compound	symmetry	system	functional	remark	result
gas-phase formation of RuO(NH<sub>2</sub>NH)F<sub>3</sub> and HF from RuOF<sub>4</sub> and N<sub>2</sub>H<sub>4</sub> by protonolysis	-	-	transition-state theory with Eckart tunneling on PW6B95-D3(BJ)//ωB97X-D3(BJ)	the same calculation in ωB97M-V missed its lab check on rates; in ωB97M-V at 300 °C it's limited by collisions, so only an upper bound; overstated, as the saddle lies below the reactants	log10 of the rate constant in cm³ molecule⁻¹ s⁻¹ (100 °C, high-pressure limit) -9.4; log10 of the rate constant in cm³ molecule⁻¹ s⁻¹ (200 °C, high-pressure limit) -9.3; log10 of the rate constant in cm³ molecule⁻¹ s⁻¹ (300 °C, high-pressure limit) -9.3; log10 of the rate constant in cm³ molecule⁻¹ s⁻¹ (400 °C, high-pressure limit) -9.4
bulk Ir	Fm-3m	etch reaction Ir(s) + 3 Hhfac(g) → Ir(hfac)3(g) + 1.5 H2(g)	r2SCAN+rVV10	-	overall reaction energy per atom removed 0.86 eV
MoSi<sub>2</sub>–N–MoSi<sub>2</sub> sandwich with C11b-structure (110) leads and 11.3 interlayer atoms per nm²	-	layers listed bottom to top, close-packed directions aligned	r2SCAN	an idealized interface; a lower structure may exist	net Bader charge per area of the N -23.9 e/nm²
O vacancy near the interface of SiO<sub>2</sub> on Si<sub>0.75</sub>Ge<sub>0.25</sub>(110) strained to Si	-	at a depth of 4.7 Å in amorphous SiO<sub>2</sub> from interface 2, 2-fold coordinated by Si	HSE06	one site in one model; one charge is only metastable; this method missed its lab check	transition level above valence band of amorphous SiO2 (+1/0) 1.03 eV; transition level below conduction band of amorphous SiO2 (+1/0) 6.44 eV
SiO<sub>2</sub> on a 4H-SiC(11-20) substrate	-	Si atom (bonded to 4 C at 1.83 to 1.88 Å; 2.6 Å from the defect's centre; 5.1 Å into the 4H-SiC from the interface) at interstitial C (charge +1; spin moment 1 μB; 7.3 Å into the 4H-SiC from the interface) in a stack	HSE06	one small model of the interface	intrinsic-atomic-orbital (IAO) charge of Si (ground state) 1.09 e
Ta	Im-3m	Mn on Ta's site at the 1/2⟨111⟩ screw dislocation, Burgers vector 1/2⟨111⟩, line along ⟨111⟩, one defect per 8.5 Å of line	PBEsol	-	distance from Mn to its nearest atom (in the bulk) 2.74 Å; Löwdin charge of Mn (in the bulk) 0.34 e
the gas-phase ion-pair formation e⁻ + SiMe2(NEt2) → SiMe2⁻ + NEt2⁺ (rearranged) + e⁻	-	-	CCSD(T)//ωB97X-D3(BJ)	not checked against measurements	thermochemical threshold energy at 0 K 7.56 eV
Ga,Sc-codoped polar orthorhombic (Pca2_1) ZrO<sub>2</sub> with Ga on 6.25% and Sc on 6.25% of the cation sites and compensating vacancies on 3.12% of the O sites	-	zero pressure, single Zr<sub>28</sub>Ga<sub>2</sub>Sc<sub>2</sub>O<sub>62</sub> SQS realization, uniform (no nucleation or domain walls) switching through the tetragonal phase	r2SCAN+rVV10	not checked against measurements; the polar phase is strongly distorted; the tetragonal structure is distorted; the reversed state isn't stable	barrier to reach the tetragonal phase 2.6 meV per formula unit
C on an interfacial Si site (coincidence interface, Si-terminated CoSi<sub>2</sub>(111) / Ta-terminated WC-type TaN(0001))	-	one solute per 0.86 nm² of interface, lattice-matched at 7:12 surface cells with a 10.9° twist, mismatch strain of -2.2% and -2.2% taken up by TaN	r2SCAN	not checked against measurements; an idealized interface, with no sites tried inside the TaN; the solute relaxes over 1 Å off that site	segregation energy from a substitutional site in bulk CoSi2 (negative if bound) (most stable site) -2.50 eV
amorphous InGaZnO4 (cooled at 3 K/ps)	-	In atom (neighbours O at 2.06, 2.09, 2.22, 2.23, 2.26 and 2.26 Å; nearest metal Ga at 3.02 Å; 2.8 Å from the defect) at interstitial H (charge +1; as a hydroxyl; nearest metals Ga at 2.5 Å, Zn at 2.7 Å, Zn at 2.7 Å, In at 2.8 Å and Zn at 2.8 Å)	r2SCAN	such values missed their lab check, which had only other elements; a learned potential made the glass	quadrupole coupling C_Q of ¹¹⁵In -277 MHz; field-gradient asymmetry η 0.28
gas-phase reaction Ti(CH3CH(CH3)O)4 → Ti(CH3CH(CH3)O)3 + CH3CH(CH3)O	-	-	a collision-limit estimate on ωB97M-V//PBE0-D3(BJ) with Lindemann falloff	not checked against measurements	log10 of an upper bound on the rate constant in s⁻¹ (300 °C, in 100 Pa of N2) -13.3
Ru<sub>2</sub>Si	Pnma	random substitution of ruthenium by silicon, concentration 9% on the ruthenium sublattice, 6.2 per 100 sites overall	PBEsol	-	root-mean-square displacement of the atoms from their lattice sites 0.25 Å; largest principal strain against the perfect crystal at equal volume (in any cell, uncertain by up to 2 points) 2.5 %
alpha-Al<sub>2</sub>O<sub>3</sub>	-	Cr on the Al site, ground-state configuration in each charge state	DD-r2SCAN	not checked against measurements	relaxation volume (charge 0) 3.3 Å³
reaction Co(CH3CH(CH3)NCHCHNC(CH3)CH3)(iPr-dad)* → Co(iPr-dad)* + CH3CH(CH3)NCHCHNC(CH3)CH3* on Al/Co-terminated CoAl(110)	-	iPr-dad: 1,4-diisopropyl-1,4-diazabutadiene	harmonic transition-state theory on rev-vdW-DF2	this method missed its lab check on barriers; the program warned about an electronic state; the barrier may be far too high, as the path may not begin at the reactant's lowest pose	log10 of the forward rate constant in s⁻¹ (200 °C) -3.3; log10 of the forward rate constant in s⁻¹ (300 °C) -0.5; log10 of the forward rate constant in s⁻¹ (400 °C) 1.5
hydroxylated (-111) surface of monoclinic HfO<sub>2</sub>, bearing 2.3 terminal and 2.3 bridging OH groups per square nanometre	-	reaction O-H* + Si(nPr)(OMe)3 → O-Si(nPr)(OMe)2* + MeOH (first ligand exchange), 1.31 nm² simulation cell	r2SCAN+rVV10	not checked against measurements	adsorption energy before reaction (negative if bound) -2.19 eV; reaction energy (from the separated reactants to the separated products) -1.67 eV; reaction energy (from the separated reactants to the separated products, at the best site found) -1.97 eV; reaction energy (from the separated reactants to the adsorbed products, before desorption) -2.89 eV; desorption energy of the gaseous product 1.22 eV
In-Ga-Zn oxide (amorphous, 2:3:1 metal atomic ratio)	-	In atom (neighbours O at 2.09, 2.13, 2.14, 2.15 and 2.30 Å; nearest metal Ga at 3.18 Å; 4.09 Å from the defect) at an O vacancy (charge +1; the missing O was bonded to 1 In and 2 Ga; nearest metals Ga at 1.7 Å, In at 2.1 Å, Ga at 2.6 Å, Ga at 2.6 Å and Ga at 3.4 Å)	LAK on r2SCAN geometries	a learned potential made the glass; this form is never the stable one in HSE06	net s spin on the atom (in its PAW sphere) 0.001 electrons; net p spin on the atom (in its PAW sphere) 0.000 electrons; net d spin on the atom (in its PAW sphere) 0.000 electrons
potassium interstitial in amorphous Al<sub>2</sub>SiO<sub>5</sub>	-	+1 charge state, average over supercells	r2SCAN	not checked against measurements; a learned potential made the glass; a lower path may be missing	barrier to migrate 10 Å from its lowest site 2.74 eV
OH-terminated amorphous SiO<sub>2</sub> (4.1 OH nm⁻²)	-	O atom (in CH3O3S; bonded to S; one of 2 alike) of the adsorbed product of the step OH* + MeSO3H → O3SMe* + H2O, adsorption density 0.69 nm⁻²	HSE06 ΔSCF on r2SCAN+rVV10 geometries	its lab check passed, but had no case like this; one small patch, and a learned potential made the glass; the surface is metastable, as it has a lower form; the product may have lower forms	core-level O 1s binding energy (from the vacuum level of the adsorbate-free surface, calibrated to one measured line) 538.22 eV; core-level O 1s binding-energy shift (relative to the substrate's own line) 0.05 eV
clean ruthenium (10-10) surface	-	reaction MoO2Cl2 → MoOCl2* + O*, 0.92 nm² periodic slab model	r2SCAN+rVV10	not checked against measurements; r2SCAN+rVV10's magnetism here may be an artefact	reaction energy (from the separated reactants to the adsorbed products, with the surface annealed) -4.32 eV
(0001) surface of β-Si<sub>3</sub>N<sub>4</sub> bearing 6.0 NH<sub>2</sub> and 6.0 NH per square nanometer	-	band of the symmetric C-H stretch of CH3 bonded to C (mixed with the symmetric C-H stretch of CH2 bonded to two C; one mode per cell) at the reacting site after the step N-H* + Si(nPr)Cl3 → N-Si(nPr)Cl2* + HCl, slab model with a cell area of 1.5 nm²	r2SCAN+rVV10	not checked against measurements; the product may have lower forms	infrared intensity (per cell, field normal to the surface) 8.1 km/mol
LaAlO<sub>3</sub> perovskite	-	(001)-oriented film under -1% biaxial strain, space group I4/mcm	r2SCAN+rVV10	not checked against measurements	strain energy relative to the stress-free cell 9.9 meV per formula unit; mean in-plane stress (positive if tensile) -3.4 GPa
reaction Rh(EtCp)* → Rh(cyclo[C(CHCH3)CHCHCHCH])* + H* on Rh(211)	-	-	harmonic transition-state theory on rev-vdW-DF2	this method missed its lab check on barriers	log10 of the forward rate constant in s⁻¹ (200 °C) 8.2; log10 of the forward rate constant in s⁻¹ (300 °C) 9.1; log10 of the forward rate constant in s⁻¹ (400 °C) 9.7; log10 of the backward rate constant in s⁻¹ (300 °C, per site at unit coverages) 5.1
SrTiO<sub>3</sub> perovskite	-	(001) film at +1% biaxial strain, space group Ima2, pseudocubic axes a ≤ b	r2SCAN+rVV10	not checked against measurements; omits the quantum motion that keeps real SrTiO3 non-polar	mean polar displacement of Ti along a 0.082 Å; mean polar displacement of Ti along b 0.082 Å; mean polar displacement of Ti along c 0.000 Å
indium zinc oxide (amorphous, 2 In per 1 Zn)	-	O atom (bonded to 2 In and 1 Zn; 2.97 Å from the defect) at interstitial H (charge -1; as H on metal; nearest metals In at 1.9 Å, In at 2.1 Å, In at 3.6 Å, In at 3.7 Å and In at 3.8 Å)	HSE06 on r2SCAN geometries	such values missed their lab check; a learned potential made the glass; usually not the lowest form at this charge	quadrupole coupling C_Q of ¹⁷O 5.15 MHz